- Sr3CoPtO6 (space group R-3c): PBEsol+DMFT largest long-lived d-shell local moment in the paramagnetic state 2.891 Bohr magnetons, max. d-shell μ_inst 2.913 Bohr magnetons
- Ni3Te2 (space group Cmcm): PBEsol+DMFT largest long-lived d-shell local moment in the paramagnetic state 0.106 Bohr magnetons, max. d-shell μ_inst 0.975 Bohr magnetons, quasiparticle mass enhancement factor m*/mb 1.463
- NbPSe (space group No. 129), lattice fixed to that of UPSe: PBEsol+DMFT largest long-lived d-shell local moment in the paramagnetic state 0.196 Bohr magnetons, max. d-shell μ_inst 1.727 Bohr magnetons, quasiparticle mass enhancement factor m*/mb 1.138
- intermetallic YFe₂ (space group No. 227): PBEsol+DMFT largest long-lived d-shell local moment in the paramagnetic state 1.141 Bohr magnetons, max. d-shell μ_inst 2.089 Bohr magnetons, quasiparticle mass enhancement factor m*/mb 2.527
- bismuth nickel oxide BiNiO₃ (space group No. 160), lattice fixed to that of BiFeO₃: PBEsol+DMFT largest long-lived d-shell local moment in the paramagnetic state 0.742 Bohr magnetons, max. d-shell μ_inst 1.450 Bohr magnetons, quasiparticle mass enhancement factor m*/mb 3.101
- CoFe7 (space group Fm-3m), on the lattice of CoCu7: PBEsol+DMFT largest long-lived d-shell local moment in the paramagnetic state 1.229 Bohr magnetons, max. d-shell μ_inst 2.164 Bohr magnetons, quasiparticle mass enhancement factor m*/mb 2.779
- CoPt7 (space group Fm-3m), -1% biaxial strain in the (001) plane: PBEsol+DMFT largest long-lived d-shell local moment in the paramagnetic state 1.873 Bohr magnetons, max. d-shell μ_inst 2.000 Bohr magnetons
- AlB2-type MnB₂ (space group No. 191): PBEsol+DMFT (remark: not the ground state) largest long-lived d-shell local moment in the paramagnetic state 1.922 Bohr magnetons, max. d-shell μ_inst 2.571 Bohr magnetons